DFT results

TaWS5 in C2/c, at 1.5 GPa
functional: r2SCAN
volume: 21 Å³ per atom